First-principles data

Calculations on Ag2HgSnSe2Te2 (space group Fmm2) with PET-OMAD-S (machine-learned potential) yield an average volume per atom of 30 Å3/atom.